Simulation summary

Task: estimate the r2SCAN+rVV10 result for Sn(100)/BiCuS2(001).
Answer: shortest distance across 2.75 Å and interface dipole -0.697 eV

Q: What does r2SCAN+rVV10 give for PrMg2(110)/cubic CdSe(110)?
A: The shortest distance across is 2.76 Å and the interface dipole is -1.25 eV.

Task: estimate the r2SCAN+rVV10 result for Rh(100)/InP(100).
Answer: shortest distance across 2.27 Å and interface dipole 1.10 eV

Q: What does r2SCAN+rVV10 give for LaTaO4(001)/trigonal SiO2(10-10)?
A: The shortest distance across is 1.60 Å and the interface dipole is -3.42 eV.

Q: What does r2SCAN+rVV10 give for BiPO4(10-10)/CdZnTe2(100) [zincblende (110)]?
A: The shortest distance across is 2.29 Å.

Task: estimate the r2SCAN+rVV10 result for V2AlC(0001)/TiS3(001).
Answer: shortest distance across 2.25 Å and interface dipole 0.113 eV

Task: estimate the r2SCAN+rVV10 result for Re(0001)/Si2N2O(010), lattice match 3.
Answer: shortest distance across 2.00 Å and interface dipole -0.358 eV

Task: estimate the r2SCAN+rVV10 result for ZrTe5(010)/La4O4Se3(100).
Answer: shortest distance across 3.44 Å and interface dipole 0.257 eV

Q: What does r2SCAN+rVV10 give for Pt(111)/ZnO2H2(010)?
A: The shortest distance across is 2.11 Å and the interface dipole is 0.787 eV.

Q: What does r2SCAN+rVV10 give for CuTe(001)/PbBrF(001)?
A: The shortest distance across is 3.83 Å and the interface dipole is -0.269 eV.

Q: What does r2SCAN+rVV10 give for ZrIr3(100)/cubic C(100), lattice match 2?
A: The shortest distance across is 1.92 Å.

Task: estimate the r2SCAN+rVV10 result for TaB2(10-12)/PbO(100), lattice match 2.
Answer: shortest distance across 1.85 Å and interface dipole 1.46 eV

Task: estimate the r2SCAN+rVV10 result for NbSb2(10-1)/Ca3SnO(100).
Answer: shortest distance across 3.00 Å and interface dipole 2.68 eV

Task: estimate the r2SCAN+rVV10 result for Ta2C(0001)/InSe(0001) [P-6m2].
Answer: shortest distance across 2.53 Å and interface dipole -0.0371 eV

Task: estimate the r2SCAN+rVV10 result for MoC(11-20)/MgPSe3(0001).
Answer: shortest distance across 1.83 Å and interface dipole -0.899 eV

Task: estimate the r2SCAN+rVV10 result for Im-3m Na(100) on Fm-3m CaO(100).
Answer: shortest distance across 2.43 Å and interface dipole 1.17 eV

Task: estimate the r2SCAN+rVV10 result for SrO2(001)/cubic C(100), lattice match 2.
Answer: shortest distance across 1.22 Å and interface dipole 0.813 eV

Q: What does r2SCAN+rVV10 give for Pm-3m FeNi3(110) on P3221 SiO2(10-10)?
A: The shortest distance across is 1.94 Å.

Q: What does r2SCAN+rVV10 give for PdTe2(0001)/SrTe(100)?
A: The shortest distance across is 3.51 Å and the interface dipole is 0.748 eV.

Task: estimate the r2SCAN+rVV10 result for V(110)/LaYO3(100).
Answer: shortest distance across 2.03 Å and interface dipole 3.00 eV

Q: What does r2SCAN+rVV10 give for YSi(111)/Ba3V2O8(01-15)?
A: The shortest distance across is 2.26 Å and the interface dipole is 0.913 eV.

Q: What does r2SCAN+rVV10 give for Ni2Si(101)/Na2HgO2(110)?
A: The shortest distance across is 1.64 Å and the interface dipole is 1.69 eV.

Q: What does r2SCAN+rVV10 give for Pnma Ir2Si(010) on Ama2 Sr2GeSe4(010), fit 2?
A: The shortest distance across is 2.50 Å and the interface dipole is 2.15 eV.

Task: estimate the r2SCAN+rVV10 result for TiN(100)/BeSiN2(100).
Answer: shortest distance across 1.80 Å and interface dipole -1.68 eV

Q: What does r2SCAN+rVV10 give for Hf5Si3(0001)/Ge(111)?
A: The shortest distance across is 2.57 Å and the interface dipole is -1.38 eV.

Task: estimate the r2SCAN+rVV10 result for Ir(111)/Ge(111).
Answer: shortest distance across 2.41 Å and interface dipole 0.412 eV

Q: What does r2SCAN+rVV10 give for P63/mmc Hf(10-11) on I-42m Cu2ZnSiTe4(103)?
A: The shortest distance across is 2.67 Å and the interface dipole is -0.392 eV.

Task: estimate the r2SCAN+rVV10 result for Ag(111)/Mg3Nb6O11(0001).
Answer: shortest distance across 2.70 Å and interface dipole 1.02 eV

Q: What does r2SCAN+rVV10 give for Y5Ge3(10-10)/LaAsTe(101)?
A: The shortest distance across is 2.68 Å and the interface dipole is -0.797 eV.

Q: What does r2SCAN+rVV10 give for ScPt(110)/V2O5(001)?
A: The shortest distance across is 1.96 Å and the interface dipole is -3.45 eV.

Q: What does r2SCAN+rVV10 give for Fm-3m Au(111) on F-43m AlP(111)A?
A: The shortest distance across is 2.35 Å and the interface dipole is -0.128 eV.

Q: What does r2SCAN+rVV10 give for Ni(111)/SnNb2O6(001)?
A: The shortest distance across is 1.95 Å and the interface dipole is -0.0280 eV.